At the optB88-vdW on rev-vdW-DF2 geometries level, an ordered monolayer of the alkyne C8H6 (R-C≡CH → RCC* + ½ H2, R = phenyl) on bare Cu(111) substrate (5.21 molecules/nm², 2 per cell) (remark: this kind of calculation missed its lab check; such changes were mostly too negative; noisy by about 0.05 eV) shows a work function difference (coated minus uncoated) of -1.76 eV.
At the optB88-vdW on rev-vdW-DF2 geometries level, an ordered monolayer of the phosphonic acid C4H11O3P (R-PO(OH)2 → RPO3H* + ½ H2, R = butyl) on bare Mo(110) (3.58 molecules per nm², 1 per cell) (remark: this kind of calculation missed its lab check; such changes were mostly too negative; noisy by about 0.05 eV) shows a work function difference (coated minus uncoated) of -1.80 eV.
According to r²SCAN+rVV10 on rev-vdW-DF2 geometries, an ordered monolayer of the thiol C7H8S (R-SH → RS* + H*, R = benzyl, H* on a surface anion) on bare monoclinic HfO2(-111) (4.58 molecules per nm², 2 per cell) (remark: this kind of calculation missed its lab check; such changes were mostly too negative; protons moved, so the layer isn't quite the equation's product) has a surface-dipole contribution to the work function change on coating (vacuum-level step, no band bending) of -0.77 eV.
At the BEEF-vdW on rev-vdW-DF2 geometries level, an ordered monolayer of the phosphonic acid C11H23O3P (R-PO(OH)2 → RPO3H* + H*, R = undec-10-enyl, H* on a surface anion) on bare α-Al2O3(0001) (2.56 molecules per nm², 1 per cell) (remark: this kind of calculation missed its lab check; such changes were mostly too negative; protons moved, so the layer isn't quite the equation's product; includes a rearrangement of the surface) shows a surface-dipole contribution to the work function change on coating (vacuum-level step, no band bending) of -0.20 eV.
According to r²SCAN+rVV10 on rev-vdW-DF2 geometries, an ordered monolayer of the amine C6H7N (R-NH2 → RNH2*, R = phenyl) on bare Ru(0001) substrate (4.54 molecules/nm², 2 per cell) (remark: this kind of calculation missed its lab check; such changes were mostly too negative; not every molecule is bonded to the surface) has a work function difference (coated minus uncoated) of -1.45 eV.
At the BEEF-vdW on rev-vdW-DF2 geometries level, an ordered monolayer of the carboxylic acid C9H18O2 (R-COOH → RCOO* + ½ H2, R = octyl) on bare W(110) (3.54 molecules per nm², 1 per cell) (remark: this kind of calculation missed its lab check; such changes were mostly too negative; a carboxylate has bent over, and binds through its carbon too) shows a work function difference (coated minus uncoated) of -0.96 eV.
According to r²SCAN+rVV10 on rev-vdW-DF2 geometries, an ordered monolayer of the thiol C2H6S (R-SH → RS* + H*, R = ethyl, H* on a surface anion) on pristine (101) face of TiO2 in the anatase structure (2.58 molecules/nm², 1 per cell) (remark: this kind of calculation missed its lab check; such changes were mostly too negative; protons moved, so the layer isn't quite the equation's product) has a surface-dipole contribution to the work function change on coating (vacuum-level step, no band bending) of -1.35 eV.
At the BEEF-vdW on rev-vdW-DF2 geometries level, an ordered monolayer of the thiol C6H5F9S (R-SH → RS* + H*, R = 1H,1H,2H,2H-perfluorohexyl, H* on a surface anion) on pristine (111) face of Cu2O (3.23 molecules/nm², 1 per cell) (remark: this kind of calculation missed its lab check; such changes were mostly too negative; a non-stoichiometric surface may be more stable; includes a rearrangement of the surface) shows a surface-dipole contribution to the work function change on coating (vacuum-level step, no band bending) of -0.52 eV.
According to r²SCAN+rVV10 on rev-vdW-DF2 geometries, an ordered monolayer of the carboxylic acid C9H18O2 (R-COOH → RCOO* + H*, R = octyl, H* on a surface anion) on bare monoclinic WO3(001) (3.69 molecules per nm², 2 per cell) (remark: this kind of calculation missed its lab check; such changes were mostly too negative; protons moved, so the layer isn't quite the equation's product) has a surface-dipole contribution to the work function change on coating (vacuum-level step, no band bending) of -1.93 eV.
According to BEEF-vdW on rev-vdW-DF2 geometries, an ordered monolayer of the sulfonic acid C12H26O3S (R-SO3H → RSO3* + ½ H2, R = dodecyl) on bare Co(0001) substrate (3.81 molecules/nm², 1 per cell) (remark: this kind of calculation missed its lab check; such changes were mostly too negative) has a work function difference (coated minus uncoated) of -0.36 eV.